When simple cubic Sn (at 1 GPa) is calculated with DFT-PBE (remark: doubtful), the density of states within about 0.2 eV of the Fermi level is 0.588 states/eV per atom and the mean Fermi velocity is 13.18 10⁵ m/s.

We ran optB88-vdW on SnSi₄C₂Ge₃ in Cm, no. 8 (-2% uniaxial strain along [001]) and found that its density of states within about 0.2 eV of the Fermi level is 0.055 states/eV per atom.

We ran rev-vdW-DF2 on ReMoSSe3 in P3m1 and found that its density of states within about 0.2 eV of the Fermi level is 0.498 states/eV per atom.

We ran optB86b-vdW on RuPt₂NiSi₂ in R3̄m, no. 166 and found that its density of states within about 0.2 eV of the Fermi level is 0.884 states/eV per atom.

We ran DFT-PBEsol on HfNb₂CN₂ in P3m1, no. 156 (-1% biaxial strain in the (11-20) plane) and found that its density of states within about 0.2 eV of the Fermi level is 0.398 states/eV per atom, its energy relative to the unstrained cell is 4.180 meV/atom and its mean in-plane stress, positive in tension is -6.071 GPa.

We ran r2SCAN+rVV10 on NaBi₂ in Fd3̄m, no. 227 (remark: doubtful: the k-mesh, or the interpolation on it, may be too coarse) and found that its density of states within about 0.2 eV of the Fermi level is 0.581 states/eV per atom.

We ran DFT (LDA) on Ta₂Nb₂Si₃Ge in Pm, no. 6 (+0.75% biaxial strain in the (001) plane) and found that its density of states within about 0.2 eV of the Fermi level is 0.427 states/eV per atom.

When Li₃SbTe₄ in Pm3̄m, no. 221 is calculated with DFT-PBE, the density of states within about 0.2 eV of the Fermi level is 0.582 states/eV per atom.

We ran DFT-r2SCAN on Ta₂NbPAs₂ in Pm, no. 6 and found that its density of states within about 0.2 eV of the Fermi level is 0.331 states/eV per atom.

When AuSe₂ in Pnnm, no. 58 (on the lattice of CuSe2) is calculated with DFT-r2SCAN, the density of states within about 0.2 eV of the Fermi level is 0.385 states/eV per atom.

When AuSn₂ in Fm3̄m, no. 225 is calculated with rSCAN, the density of states within about 0.2 eV of the Fermi level is 0.504 states/eV per atom and the mean Fermi velocity is 10.20 10⁵ m/s.

We ran DFT-PBE on VNb₃N₄ in R3̄m, no. 166 (at 8 GPa) and found that its density of states within about 0.2 eV of the Fermi level is 0.599 states/eV per atom.

We ran DFT-PBEsol on Ni2Ge in P63/mmc and found that its density of states within about 0.2 eV of the Fermi level is 0.609 states/eV per atom.

When LiPd₂Cu in Fm3̄m, no. 225 is calculated with PW91+SOC (remark: doubtful), the density of states within about 0.2 eV of the Fermi level is 0.413 states/eV per atom and the mean Fermi velocity is 2.758 10⁵ m/s.

We ran PBE+D3(BJ) on TiMoS2Te2 in P-6m2 and found that its density of states within about 0.2 eV of the Fermi level is 0.659 states/eV per atom, its spin polarisation near the Fermi level is 30.92 % and its largest spin moment on one atom is 0.202 μB.

When AuBSe₂ in P3m1, no. 156 (-4.5% biaxial strain in the (0001) plane, other dimensions held) is calculated with rSCAN, the density of states within about 0.2 eV of the Fermi level is 0.196 states/eV per atom.

We ran DFT-PBEsol on Ag in R3̄m, no. 166 (at 8 GPa) and found that its density of states within about 0.2 eV of the Fermi level is 0.264 states/eV per atom and its mean Fermi velocity is 13.14 10⁵ m/s.

We ran DFT-PBE on SrAl2NbO6 in I-42m and found that its density of states within about 0.2 eV of the Fermi level is 0.487 states/eV per atom.

When a 2D sheet of NiTe (+1.2% biaxial strain in its plane) is calculated with PW91+SOC, the density of states within about 0.2 eV of the Fermi level is 0.919 states/eV per atom.

When Ti₃MoSi₃Ge in Pm, no. 6 (+1% biaxial strain in the (001) plane) is calculated with DFT-PBEsol, the density of states within about 0.2 eV of the Fermi level is 0.592 states/eV per atom, the energy relative to the unstrained cell is 1.303 meV/atom and the mean in-plane stress, positive in tension is 1.805 GPa.

We ran DFT-PBEsol on KAg₂BN₂ in I4/mmm, no. 139 (remark: doubtful) and found that its density of states within about 0.2 eV of the Fermi level is 0.074 states/eV per atom.

When HfN in P6₃/mmc, no. 194 (+1.6% uniaxial strain along [0001]) is calculated with DFT-r2SCAN, the density of states within about 0.2 eV of the Fermi level is 0.263 states/eV per atom, the energy relative to the unstrained cell is 4.690 meV/atom and the uniaxial stress, positive in tension is 8.623 GPa.

When La₃Tl in Pm3̄m, no. 221 (+2.4% biaxial strain in the (001) plane, other dimensions held) is calculated with MS2, the density of states within about 0.2 eV of the Fermi level is 1.416 states/eV per atom and the mean Fermi velocity is 2.684 10⁵ m/s.

We ran rev-vdW-DF2 on CdI2-type HfTe₂ and found that its density of states within about 0.2 eV of the Fermi level is 0.286 states/eV per atom and its mean Fermi velocity is 4.593 10⁵ m/s.

We ran AM05 on La₂FeScO₆ in P4/mmm, no. 123 (at 10 GPa) and found that its density of states within about 0.2 eV of the Fermi level is 0.353 states/eV per atom and its spin polarisation near the Fermi level is -76.66 %.

When RuVO₄ in Cmmm, no. 65 is calculated with BLYP, the density of states within about 0.2 eV of the Fermi level is 0.713 states/eV per atom.

We ran SCAN on NiB in Pnma and found that its density of states within about 0.2 eV of the Fermi level is 0.364 states/eV per atom.

We ran optB88-vdW on CoNiAl₂ in P2₁, no. 4 and found that its density of states within about 0.2 eV of the Fermi level is 0.746 states/eV per atom.

When hexagonal TiB₂ is calculated with optB88-vdW, the density of states within about 0.2 eV of the Fermi level is 0.132 states/eV per atom.

We ran DFT (LDA) on Mo2PtAg in Pmm2 (-3.6% uniaxial strain along [010], other dimensions held) and found that its density of states within about 0.2 eV of the Fermi level is 0.539 states/eV per atom and its uniaxial stress, positive in tension is -20.71 GPa.

When L12 Fe3Ni in Pm-3m (+0.5% uniaxial strain along [001]) is calculated with WC, the density of states within about 0.2 eV of the Fermi level is 1.426 states/eV per atom, the mean Fermi velocity is 2.565 10⁵ m/s, the spin polarisation near the Fermi level is 21.61 % and the largest spin moment on one atom is 1.778 μB.

When VSiC₂ in P3m1, no. 156 (on the lattice of NbSiC2) is calculated with DFT-PBEsol (remark: doubtful), the density of states within about 0.2 eV of the Fermi level is 0.523 states/eV per atom and the spin polarisation near the Fermi level is 5.00 %.